First-principles data

compound & symmetry & functional & result & expt. \\
\hline
SrCaZn3 & Cmcm & r²SCAN & r2SCAN square-wire resistivity ρ (w = 8 nm, T = 300 K) 28.9 μΩ cm & - \\
EuGe2-type CaSi2 & P-3m1 & r²SCAN & ρ_calc 2.49 g/cm³; formation energy ΔEcp relative to the most competing phases 20 meV atom⁻¹; cohesive energy Ec 4.22 eV/atom; total density of states (TDOS) at EF 0.16 per eV per atom & CaSi2 (R-3m): density 2.399 g/cm³ (X-ray) \\